Crystal & Space group & Case & Method & Remark & Result \\
\hline
Sn5S9Se & - & sheet, +3% biaxial strain in its plane & MACE-MPA-0+D3(BJ) (machine-learned potential) & - & total energy per atom referenced to zero strain 20.10 meV per atom; mean in-plane 2D stress (positive = tensile) 2.504 N/m \\
trigonal Ru6Rh7Co & P3m1, No. 156 & -1% (0001) biaxial strain & MACE-MPA-0 (machine-learned potential) & - & total energy per atom referenced to zero strain 5.890 meV per atom; direction-averaged in-plane stress σip (positive for tension) -7.018 GPa \\
monoclinic Ge2CO6 & C2, No. 5 & applied [010]–[100] shear of +4.5% & PET-MAD-S 1.6 (machine-learned potential) & - & total energy per atom referenced to zero strain 2.563 meV per atom; shearing stress (τ) 1.609 GPa \\
cubic TaW3 & Pm-3n, No. 223 & +2% (110) biaxial strain & EAM (force field) & - & total energy per atom referenced to zero strain 19.08 meV per atom; direction-averaged in-plane stress σip (positive for tension) 8.988 GPa \\
Li2CaSiO4 & P3121 & +2.4% uniaxial strain along [0001] & rigid-ion Morse (force field) & - & total energy per atom referenced to zero strain 2.462 meV per atom; uniaxial stress (+ tensile, − compressive) 2.998 GPa \\
C & - & sheet, +4.8% uniaxial strain in its plane, at right angles to a shortest lattice vector & PBEsol & - & total energy per atom referenced to zero strain 59.88 meV per atom; uniaxial stress (tension positive) 14.81 N/m \\
tetragonal ordered Ge0.75Si0.25 & P-4m2, No. 115 & applied [100]–[001] shear of +4.5% & TPSS & - & total energy per atom referenced to zero strain 8.911 meV per atom; shearing stress (τ) 2.741 GPa \\
rock-salt CaTe & Fm-3m & +1% uniaxial strain along [001] & PET-MAD-S 1.6 (machine-learned potential) & - & total energy per atom referenced to zero strain 0.841 meV per atom; uniaxial stress (+ tensile, − compressive) 0.803 GPa \\
rhombohedral YZnGaO4 & R3m, No. 160 & +0.8% (10-10) biaxial strain & PBE & - & total energy per atom referenced to zero strain 1.195 meV per atom; direction-averaged in-plane stress σip (positive for tension) 1.802 GPa \\
hcp Cd & P63/mmc, No. 194 & +2% (0001) biaxial strain & MACE-MPA-0 (machine-learned potential) & - & total energy per atom referenced to zero strain 1.969 meV per atom; direction-averaged in-plane stress σip (positive for tension) 0.371 GPa \\
orthorhombic LiCuS2 & Pnnm, No. 58 & -3% (010) biaxial strain & vdW-DF2 & - & total energy per atom referenced to zero strain 8.062 meV per atom; direction-averaged in-plane stress σip (positive for tension) -2.409 GPa \\
orthorhombic La2WO6 & P212121, No. 19 & +2% strain applied along the [010] axis & PBEsol & - & total energy per atom referenced to zero strain 2.142 meV per atom; uniaxial stress (+ tensile, − compressive) 2.539 GPa \\
orthorhombic MnFe2 & Cmme, No. 67 & +2.4% (100) biaxial strain & MEAM (force field) & - & total energy per atom referenced to zero strain 8.126 meV per atom; direction-averaged in-plane stress σip (positive for tension) 4.496 GPa \\
SnSiO4 & C2 & +3% uniaxial strain along [001], other dimensions held & MACE-MPA-0 (machine-learned potential) & - & total energy per atom referenced to zero strain 2.714 meV per atom; uniaxial stress (+ tensile, − compressive) 1.550 GPa \\
trigonal LaNdO3 & P3m1, No. 156 & +1% (0001) biaxial strain & SevenNet-0+D3(BJ) (machine-learned potential) & - & total energy per atom referenced to zero strain 2.036 meV per atom; direction-averaged in-plane stress σip (positive for tension) 2.022 GPa \\
Zn2GeSiN4 & Pc & +3% biaxial strain in the (010) plane & PET-MAD-S 1.6 (machine-learned potential) & - & total energy per atom referenced to zero strain 23.04 meV per atom; direction-averaged in-plane stress σip (positive for tension) 11.06 GPa \\
HfPt3Se8 & - & sheet, both in-plane lattice constants changed by +2.4% & PET-OMat-S (machine-learned potential) & - & total energy per atom referenced to zero strain 9.720 meV per atom; mean in-plane 2D stress (positive = tensile) 1.582 N/m \\
2H-Si0.5Ge0.5 & - & ε = +2.4% along [11-20], all other strain components zero & LDA & - & total energy per atom referenced to zero strain 6.331 meV per atom; uniaxial stress (+ tensile, − compressive) 4.021 GPa \\
tetragonal ordered Sn0.5Ge0.5Se0.5Te0.5 & P4mm, No. 99 & ε = +3% along [100], all other strain components zero & PBEsol & - & total energy per atom referenced to zero strain 6.203 meV per atom; uniaxial stress (+ tensile, − compressive) 2.270 GPa \\
Co3O4 & Fd-3m & +1.6% biaxial strain in the (111) plane & PBEsol & doubtful & total energy per atom referenced to zero strain 4.792 meV per atom \\
monoclinic Si6C5Ge & Cm, No. 8 & ε = +1.6% along [001], all other strain components zero & CHGNet 0.3.0 (machine-learned potential) & - & total energy per atom referenced to zero strain 2.597 meV per atom; uniaxial stress (+ tensile, − compressive) 4.613 GPa \\
Li2TaNbO6 & C2 & -1% biaxial strain in the (100) plane & SevenNet-l3i5 (machine-learned potential) & - & total energy per atom referenced to zero strain 0.954 meV per atom; direction-averaged in-plane stress σip (positive for tension) -1.225 GPa \\
HfSn2S5Se & - & sheet, both in-plane lattice constants changed by -1.5% & PBEsol & - & total energy per atom referenced to zero strain 5.331 meV per atom; mean in-plane 2D stress (positive = tensile) -1.398 N/m \\
trigonal Mg2AsCl & P3m1, No. 156 & +1.2% (0001) biaxial strain & PBE+D3(BJ) & - & total energy per atom referenced to zero strain 2.306 meV per atom; direction-averaged in-plane stress σip (positive for tension) 1.283 GPa \\
orthorhombic ordered Cd0.5Hg0.5Se0.5Te0.5 & Pmm2, No. 25 & applied [001]–[010] shear of +1.8% & LDA & - & total energy per atom referenced to zero strain 0.621 meV per atom; shearing stress (τ) 0.364 GPa \\
orthorhombic ordered InP0.25Sb0.75 & Pmm2, No. 25 & +3.6% strain applied along the [001] axis & PBEsol & - & total energy per atom referenced to zero strain 5.426 meV per atom; uniaxial stress (+ tensile, − compressive) 1.559 GPa \\
orthorhombic Co2NiPt2CuAl6 & Pmm2, No. 25 & +2.4% strain applied along the [001] axis & MACE-MPA-0 (machine-learned potential) & - & total energy per atom referenced to zero strain 2.445 meV per atom; uniaxial stress (+ tensile, − compressive) 2.675 GPa \\
hexagonal AuPbO2 & P63/mmc, No. 194 & +1.6% strain applied along the [0001] axis & PET-MAD-S 1.6 (machine-learned potential) & - & total energy per atom referenced to zero strain 1.804 meV per atom; uniaxial stress (+ tensile, − compressive) 2.059 GPa \\
HfSnGe2O8 & I-4 & +0.8% uniaxial strain along [001] & PBEsol & - & total energy per atom referenced to zero strain 0.360 meV per atom; uniaxial stress (+ tensile, − compressive) 1.741 GPa \\
GaAlO3 & R32 & +1.5% shear strain between [11-20] and [1-100] & PBEsol & - & total energy per atom referenced to zero strain 0.818 meV per atom; shearing stress (τ) 1.901 GPa \\
ZnIn2S4 & P63mc & -3% uniaxial strain along [1-100], other dimensions held & PBE+D3(BJ) & - & total energy per atom referenced to zero strain 6.522 meV per atom; uniaxial stress (+ tensile, − compressive) -3.114 GPa \\
Sn3CGe2 & I-4m2 & +1.5% biaxial strain in the (001) plane & MACE-MPA-0 (machine-learned potential) & - & total energy per atom referenced to zero strain 2.882 meV per atom; direction-averaged in-plane stress σip (positive for tension) 1.250 GPa \\